Calculated properties

Q: What does rev-vdW-DF2//r²SCAN+rVV10 give for HfCl4 adsorbed on a full inhibitor layer of 3-hexyne (bound by hexyne + H* → C6H11*; 3.1 per nm²), less one molecule per cell, on TiN(111) terminated by a full O overlayer where the next N plane would sit, with one H per three O (1.62 nm² supercell) (remark: not checked against measurements)?
A: The adsorption energy for molecular (undissociated) adsorption, negative if favourable is -0.46 eV.

Task: estimate the transition-state theory on HSE06-D3(BJ)//r²SCAN+rVV10 result for the reaction MoOCl4 → MoOCl4* (with its Mo=O added across a bond of the surface's Si, which opens) on alpha-cristobalite SiO₂(101) with a surface Cl concentration of 4.9 atoms nm⁻² (1.63 nm² periodic slab, gas held at 10 Pa) (remark: r2SCAN+rVV10 missed its lab check on sticking probabilities; with estimated vibrations).
Answer: log10 k_fwd (k_fwd in s⁻¹, adsorbed reactant) at 250 °C -11.7

Q: What does optB88-vdW//r²SCAN+rVV10 give for tricarbonyl(trimethylenemethane)ruthenium adsorbed on a full inhibitor layer of bis(dimethylamino)dimethylsilane (bound by SiMe2(NMe2)2 + H* → SiC4H12N* + C2H7N; 2.0 per nm²) on a-MoO₃ with 4.1 OH/nm² (Mo native oxide model) (1.46 nm² supercell) (remark: not checked against measurements; one patch of a glass that a learned potential made)?
A: The adsorption energy for molecular (undissociated) adsorption, negative if favourable is -0.76 eV.

Q: What does HSE06-D3(BJ)//r²SCAN+rVV10 give for the reaction Cl* + Hf(NMe2)4 → NMe2* + HfCl(NMe2)3 (Hf(NMe2)4 = tetrakis(dimethylamido)hafnium) on β-Si3N4(0001) with 6.0 Cl and 6.0 NH per nm² (1.50 nm² cell) (remark: r2SCAN+rVV10 missed its lab check on barriers)?
A: The E_a from the adsorbed state is 2.09 eV and the saddle-point energy relative to the isolated reactants is 1.41 eV.

Task: estimate the optB88-vdW//r²SCAN+rVV10 result for the reaction [C5H7O2]* + Hf(MeCp)2Me2 → Me* + [C5H7O2]Hf(MeCp)2Me* (Hf(MeCp)2Me2 = dimethylbis(methylcyclopentadienyl)hafnium) at a full inhibitor layer of acetylacetone (enol) (bound by Hacac → C5H7O2* + ½ H2; 2.7 per nm²) on pristine W(110) (1.48 nm² supercell) (remark: not checked against measurements).
Answer: energy of the adsorbed products relative to the separated reactants 0.21 eV

Q: What does r²SCAN+rVV10 give for the reaction O-H* + WOCl4 → O-WOCl3* + HCl at a full inhibitor layer of aniline (bound by aniline + OH* → C6H6N* + H2O; 4.5 per nm²), less one molecule per cell, on a-Al₂O₃ (7.2 OH/nm²) (1.11 nm² supercell) (remark: not checked against measurements; one patch of a glass that a learned potential made; the slab has a lower form)?
A: The reaction energy to the fully separated products, referenced to the separated reactants is 0.97 eV.

Task: estimate the transition-state theory on r²SCAN+rVV10 result for the reaction MoCl5 → MoCl4* + Cl* at a full inhibitor layer of octylphosphonic acid (bound by OctPO3H2 → PC8H18O3* + ½ H2; 5.9 per nm²) on pristine Mo(110) (1.54 nm² periodic slab, gas held at 10 Pa) (remark: not checked against measurements; from a constrained structure, not a true saddle; the adsorbed precursor is ionized, so this holds only at about one per cell; the final products' energy is unknown; with estimated vibrations).
Answer: log10 of the net rate per site in s⁻¹ at 250 °C, for this reaction in the absence of competing ones -67.4, log10 of the net rate per site in s⁻¹ at 400 °C, for this reaction in the absence of competing ones -52.6 and log10 of the net rate per site in s⁻¹ at 550 °C, for this reaction in the absence of competing ones -43.2

Q: What does r²SCAN+rVV10 give for MoOCl4 adsorbed on hydroxylated rutile SnO₂(110), with 4.7 terminal OH and 4.7 bridging OH per nm² (1.29 nm² supercell) (remark: a lower, reacted state exists; includes a surface proton's move; sensitive to the slab's thickness)?
A: The Δμ_z of the cell on adsorption, with z along the outward normal and positive meaning positive end outward is -0.92 e Å, the zero-point energy correction to the adsorption energy is -0.03 eV and the ΔS_ads (harmonic, 250 °C, 1 bar) is -180 J/(mol K).

Task: estimate the transition-state theory on r²SCAN+rVV10 result for the reaction O-[C4H12NSi]* + Hf(OiPr)4 → O-Hf(OiPr)3* + [C4H12NSi]OiPr (Hf(OiPr)4 = tetraisopropoxohafnium) at a full inhibitor layer of bis(dimethylamino)dimethylsilane (bound by SiMe2(NMe2)2 + H* → SiC4H12N* + C2H7N; 1.7 per nm²), less one molecule per cell, on a-HfO₂ (6.7 OH/nm²) (1.19 nm² periodic slab, gas held at 10 Pa) (remark: not checked against measurements; crowded by its periodic images; one patch of a glass that a learned potential made; with estimated vibrations).
Answer: log₁₀ of the Arrhenius prefactor for the surface reaction starting from the adsorbed state, in s⁻¹, at 250 °C 13.1 and log10 k_fwd (k_fwd in s⁻¹, adsorbed reactant) at 250 °C -1.9

Q: What does r²SCAN+rVV10 give for the reaction Ru(PhEt)(Et-chd) → C16H21Ru* + H* (by C-H scission, with further changes of bonds; Ru(PhEt)(Et-chd) = (1-ethyl-1,4-cyclohexadiene)(ethylbenzene)ruthenium) on clean (001) surface of C54-TiSi₂ (1.57 nm² supercell) (remark: crowded by its periodic images; other bonds change too; the slab has a lower form)?
A: The d_TS(C–H) of the bond cleaved in the reaction is 1.51 Å, the lower limit of the transition-state imaginary frequency is 805 cm-1 and the zero-point energy correction to the transition-state energy relative to the separated reactants is -0.21 eV.

Task: estimate the transition-state theory on optB88-vdW//r²SCAN+rVV10 result for tricarbonyl(1,3-cyclohexadiene)ruthenium adsorbed on a full inhibitor layer of acetic acid (bound by AcOH → C2H3O2* + ½ H2; 6.7 per nm²), less one molecule per cell, on pristine Cu(111) (1.48 nm² periodic slab, gas held at 10 Pa) (remark: not checked against measurements; with estimated vibrations).
Answer: log₁₀ of the equilibrium fractional surface coverage of the undissociated molecule at 250 °C, reactions excluded -7.3

Task: estimate the r²SCAN+rVV10 result for the reaction TiBr4 → TiBr3* + Br* at a full inhibitor layer of (dimethylamino)trimethylsilane (bound by SiMe3(NMe2) → SiC5H14N* + ½ H2; 1.9 per nm²) on pristine Ru(0001) (1.57 nm² supercell) (remark: not checked against measurements; the inhibitors move aside, over an unknown barrier; the top may be a constrained point on the way into the layer).
Answer: saddle-point energy relative to the isolated reactants -0.80 eV and change in transition-state energy on inhibition, inhibited minus uninhibited, most favourable site on each surface 3.54 eV

Q: What does r²SCAN+rVV10 give for H2 adsorbed on amorphous TiO₂ at an OH density of 4.1 nm⁻², with the O-Ru(C₅H₅)(CO)₂* product of RuCpEt(CO)2 + O-H* → O-Ru(C₅H₅)(CO)₂* + C₂H₆ (1.46 nm² supercell) (remark: one patch of a glass that a learned potential made)?
A: The Δμ_z of the cell on adsorption, with z along the outward normal and positive meaning positive end outward is -0.03 e Å, the zero-point energy correction to the adsorption energy is 0.06 eV and the ΔS_ads (harmonic, 250 °C, 1 bar) is -80 J/(mol K).

Q: What does rev-vdW-DF2//r²SCAN+rVV10 give for the reaction C3H9OSi* + H* → C3H10OSi at a full inhibitor layer of (dimethylamino)trimethylsilane (bound by SiMe3(NMe2) + H* → SiC3H9* + C2H7N; 2.8 per nm²) on hydroxylated wurtzite ZnO(0001), with 5.6 bridging OH per nm² (1.44 nm² cell) (remark: r2SCAN+rVV10 missed its lab check on layers' densities and losses; the polar slab has an unscreened field)?
A: The ΔE_rxn to the adsorbed products is 0.95 eV, the reaction energy after desorption of the gaseous product is 2.33 eV and the E_des of the gaseous product is 1.37 eV.

Q: What does ωB97M-V//r²SCAN+rVV10 give for the reaction [C4H10O3P]* + Ru(tmm)(CO)3 → [C4H10O3P]Ru(tmm)(CO)2* + CO (Ru(tmm)(CO)3 = tricarbonyl(trimethylenemethane)ruthenium) at a full inhibitor layer of butylphosphonic acid (bound by BuPO3H2 + OH* → PC4H10O3* + H2O; 4.7 per nm²) on a-Ta₂O₅ (4.7 OH/nm²) (1.27 nm² supercell) (remark: not checked against measurements; a higher saddle may lie on the way; from a constrained structure, not a true saddle; one patch of a glass that a learned potential made; the slab has a lower form)?
A: The saddle-point energy relative to the isolated reactants is 1.88 eV and the E_a from the adsorbed state is 2.50 eV.

Q: What does RPBE//r²SCAN+rVV10 give for MoOF4 adsorbed on bare cubic TaN(100), distorted (1.54 nm² supercell) (remark: not checked against measurements; a structure isn't fully relaxed; its electronic state is in doubt; the ideal slab's distortion is peculiar to this cell)?
A: The adsorption energy for molecular (undissociated) adsorption, negative if favourable is -4.08 eV.

Q: What does transition-state theory on HSE06-D3(BJ)//r²SCAN+rVV10 give for the reaction Si-H* + Hf(MeCp)2Me(OMe) → Si-Hf(MeCp)2(OMe)* + CH4 (Hf(MeCp)2Me(OMe) = methoxo(methyl)bis(methylcyclopentadienyl)hafnium) on (0001) face of 4H-SiC with a single hydrogen atom on every outermost silicon (0.98 nm² periodic slab, gas held at 10 Pa) (remark: r2SCAN+rVV10 missed its lab check on sticking probabilities; a lower path may exist; on the hexagonally stacked one of this polytype's two terraces)?
A: The log10 of the net rate per site in s⁻¹ at 150 °C, for this reaction in the absence of competing ones is -22.5, the log10 of the net rate per site in s⁻¹ at 250 °C, for this reaction in the absence of competing ones is -18.7, the log10 of the net rate per site in s⁻¹ at 350 °C, for this reaction in the absence of competing ones is -16.1 and the log10 of the net rate per site in s⁻¹ at 450 °C, for this reaction in the absence of competing ones is -14.2.

Q: What does transition-state theory on HSE06-D3(BJ)//r²SCAN+rVV10 give for H2 adsorbed on NH₂/NH₃-terminated AlN(0001) (75%/25% of top-layer Al sites) after N-H* + MoOCl₄ → N-MoOCl₃* + HCl (1.00 nm² supercell) (remark: not checked against measurements; the polar slab has an unscreened field; the precursor's own reaction is doubtful)?
A: The E_a(molecular desorption, 250 °C) in the Arrhenius rate law is 0.03 eV.

Q: What does transition-state theory on optB88-vdW//r²SCAN+rVV10 give for the reaction Ru(CO)3(dmbd·H)* + H2 → RuH(CO)3(dmbd·H)* + H* (with that H on an atom that held the fragment) on amorphous WO3 with 4.1 OH per nm² (a model of tungsten's native oxide), carrying the product of O-H* + Ru(dmbd)(CO)3 → O-Ru(CO)3(dmbd·H)* (1.46 nm² cell, gas at 10 Pa) (remark: not checked against measurements; an unconfirmed saddle; one patch of a glass that a learned potential made; with estimated vibrations)?
A: The log10 k_fwd (k_fwd in s⁻¹, adsorbed reactant) at 250 °C is 0.0.

Q: What does rev-vdW-DF2//r²SCAN+rVV10 give for the reaction O-H* + Mo(PhEt)2 → O-Mo(PhEt)(PhEt·H)* (Mo(PhEt)2 = bis(ethylbenzene)molybdenum) on wz-CoO(0001) with 5.7 bridging OH nm⁻², as a model of the native oxide on cobalt (1.40 nm² supercell) (remark: r2SCAN+rVV10 missed its lab check on barriers; a lower path may exist; this method nearly closes the oxide's gap)?
A: The E_a from the adsorbed state is 1.68 eV and the saddle-point energy relative to the isolated reactants is 0.78 eV.

Task: estimate the r²SCAN+rVV10 result for the reaction O-H* + HfCl4 → O-HfCl3* + HCl at a full inhibitor layer of (dimethylamino)trimethylsilane (bound by SiMe3(NMe2) + H* → SiC3H9* + C2H7N; 3.0 per nm²) on hydroxylated ZrO₂(1̄11) in the monoclinic phase, with 4.5 bridging OH/nm² (1.33 nm² supercell) (remark: not checked against measurements; from a constrained structure, not a true saddle; the top may be a constrained point on the way into the layer).
Answer: saddle-point energy relative to the isolated reactants 1.10 eV and change in transition-state energy on inhibition, inhibited minus uninhibited, most favourable site on each surface 3.46 eV